Simulation summary

rev-vdW-DF2 run on the reaction Ni(CH2CHCH)* → Ni* + CH2CHCH* on Al-terminated NiAl(100) (remark: this method puts whole depositions too far uphill) finished: energy change of the surface reaction, each species adsorbed on its own = -0.01 eV
HSE06 on r2SCAN geometries run on amorphous In-Ga-Zn-O (In:Ga:Zn = 1:1:2), O atom (bonded to 1 In, 1 Ga and 1 Zn at 1.82 to 2.12 Å), undefected host, quenched structure no. 7 (remark: such values missed their lab check; a learned potential made the glass) finished: C_Q(¹⁷O) = 5.61 MHz
LAK on r2SCAN geometries run on amorphous In-Ga-Zn-O (In:Ga:Zn = 5:1:3), O atom (bonded to 4 In; 3.88 Å from the defect) at interstitial H (charge +1; as a hydroxyl; nearest metals In at 2.6 Å, In at 2.6 Å, In at 2.7 Å, In at 2.7 Å and In at 2.8 Å) (remark: such values missed their lab check; a learned potential made the glass; the sign means little, as η is near 1) finished: C_Q(¹⁷O) = -0.95 MHz
DD-r2SCAN run on wurtzite ZnO, As atom occupying an O lattice site, net magnetization 0 μB (q = +3), 1 μB (q = +2) (remark: it has rearranged away from the named sites; the same atoms are lower as another defect; a lower electronic state was found; one charge is never the lowest (negative U); from an extrapolated curve; such values missed their lab check) finished: E_rel (q = +2, from the q = +3 geometry) = 1.97 eV
optB88-vdW//rev-vdW-DF2 run on the reaction SiH4* → SiH3* + H* on Co/Si-terminated CoSi(100) precovered with 3.2 Me-amd per nm², 1.56 nm² cell, Me-amd: N,N'-dimethylacetamidinate (remark: the same calculation in rev-vdW-DF2 missed its lab check on clean surfaces' barriers; the layer has a lower arrangement that the search missed) finished: E_TS relative to the gas-phase reactant = -0.47 eV
PBEsol ΔSCF on r2SCAN+rVV10 geometries run on hydroxylated monoclinic ZrO₂(1̄11) surface (4.5 bridging OH/nm²), surface Zr atom (bonded to 6 O, and to Cl of the adsorbate; 1.5 Å below the adsorbate-free surface's top heavy atom; one of 2 alike) beside intact adsorbed HfCp2Cl2, areal coverage of 0.75 per square nanometer (remark: its lab check passed, but had no case like this; partly dissociated, with a bond stretched by over 18%; its calibration, in a metal, may not carry over; at best metastable, as a reacted form is lower; a bond of the surface opens; less sure for a transition metal in a compound) finished: Zr 3d5/2 binding energy (referenced to the vacuum level of the adsorbate-free surface, calibrated to one measured line) = 185.87 eV
TASK on r2SCAN geometries run on GaP (F-43m) with Se replacing 1.56% of the P atoms (3.9×10²⁰ cm⁻³), neutral dopants in a periodic supercell, undoped r2SCAN lattice parameters, without SOC (remark: the same calculation in HSE06 missed its lab check) finished: theoretical ΔE_g (undoped host, same electron density, jellium background) = -0.013 eV
r2SCAN+rVV10//rev-vdW-DF2 run on the reaction CH3CH2OH* → CH3CH2O* + H* on Ru(0001) precovered with 5.9 CH3 per nm², 1.02 nm² cell (remark: the same calculation in rev-vdW-DF2 missed its lab check on clean surfaces' barriers; it binds differently on the clean surface) finished: transition-state destabilization relative to the clean surface, both energies referenced to the gas (positive = less stable) = 0.43 eV
r2SCAN + harmonic transition-state theory run on WC (#187), Pᵢ diffusion, in its stable configuration P displaces C and occupies its site, in the direction of fastest diffusion, which lies in the (001) plane (remark: not checked against measurements; the small cell strains the interstitial, raising its energy; the small cell strains the saddle, raising its energy; the barrier within one plane is at rougher settings; one saddle of the network is mostly a move of host atoms, with an assumed prefactor; one hop wasn't confirmed by a DFT saddle, so a barrier may be higher; most of the impurity would be trapped at vacancies, so a measured diffusivity would be lower) finished: base-10 logarithm of the diffusivity D (m²/s) at 100 °C = -37.8, base-10 logarithm of the diffusivity D (m²/s) at 400 °C = -24.1, base-10 logarithm of the diffusivity D (m²/s) at 800 °C = -17.8, Arrhenius activation energy E_a of diffusion at 400 °C = 2.27 eV, log10 D_0 (D_0 in m²/s, T = 400 °C) = -7.1
r2SCAN+rVV10 run on substrate-free (101̄0) slab of 5 cation planes cut from hexagonal La₂O₃ (space group P-3m1), pristine surface, indexed using lattice parameters 3.9, 3.9 and 6.1 Å (remark: not checked against measurements) finished: average bond length of 2-fold coordinated O at the surface with the higher vacuum level = 2.22 Å, avg. O Bader charge (bound to 2 cations, higher-E_vac face) = -1.35 e, average bond length of 4-fold coordinated O at the surface with the higher vacuum level = 2.47 Å, avg. O Bader charge (bound to 4 cations, higher-E_vac face) = -1.39 e
r2SCAN+rVV10 run on Ge(100)-(2×1), with one H on each dimer atom, after replacing 4.7 H per nm² by F, 1.28 nm² cell finished: number of severed backbonds in the slab cell = 0
LDA run on (Sr, Sn)-codoped AlN in the rocksalt structure (8.33% and 8.33% of cation sites, respectively), fully relaxed, single Al₄₀Sr₄Sn₄N₄₈ SQS (remark: not checked against measurements) finished: lattice parameter a = 4.195 Å
PBEsol run on polar orthorhombic (Pca21) HfO2 with N on 3.12% of the anion sites and compensating vacancies on 1.56% of the O sites, (001) film at 0% biaxial strain, Hf32O61N2 cell, uniform polarization reversal through the tetragonal structure (remark: the same calculation in r2SCAN+rVV10 missed its lab check; real films switch at far lower fields) finished: E_c (intrinsic, max. path slope, forward) = 16.2 MV/cm, theoretical intrinsic coercivity from the steepest slope of the polarization-reversal path, backward = 13.2 MV/cm
harmonic transition-state theory on r2SCAN+rVV10//rev-vdW-DF2 run on the reaction Pt(CH3)3(Cp)* → Pt(CH3)2(Cp)* + CH3* on Pt(111) (remark: the same calculation in rev-vdW-DF2 missed its lab check on barriers) finished: log10 of the forward rate constant in s⁻¹ at 200 °C = 1.4, log10 of the forward rate constant in s⁻¹ at 300 °C = 3.8, log10 of the forward rate constant in s⁻¹ at 400 °C = 5.5, log10 of the reactive sticking coefficient at 300 °C = -0.3
r2SCAN+rVV10//rev-vdW-DF2 run on SiH₂CH₃ adsorbed on the silicon-terminated (112) face of tetragonal MoSi₂ already carrying 16.9 silicon adatoms per square nanometer, slab cell with a surface area of 1.24 nm² (remark: the same calculation in rev-vdW-DF2 missed its lab check on clean surfaces; the surface itself rearranges; the layer rearranges into a lower form than its reference) finished: formation energy referenced to gas-phase CH₄, SiH₄ and H₂ = -0.82 eV, weakening of adsorption relative to the clean surface (positive if weaker) = -0.15 eV
PBEsol on HSE06 geometries run on monoclinic Ga₂O₃, complex formed by a Fe atom occupying a Ga lattice site and a F atom occupying an O lattice site, charge 0, spin 2, on the O site with 3 Ga at a mean 1.91 Å and the Ga site with 6 O at a mean 2.00 Å, about C1 symmetry, nucleus: O with 3 Ga at 1.84 to 2.03 Å and 1 Fe at 2.13 Å, 2.13 Å from the atom with the most spin finished: isotropic part of the ¹⁷O hyperfine tensor = -11.4 MHz, uniaxial hyperfine constant b of the oxygen-17 nucleus (A∥ = a + 2b) = -2.71 MHz, atomic spin population (Voronoi partitioning) = 0.064 electrons